formula & case & functional & remark & vacancy-hop activation energy relative to Ni self-diffusion (migration barrier difference minus binding energy) [eV] \\
\hline
Pt on Ni's site in amorphous Ni60Nb40 & mean over sites & DFT-r2SCAN & this method missed its lab check; a learned potential made the glass; only 2 sites gave a value; sites were chosen for an easy hop of the host's atom & -0.17 \\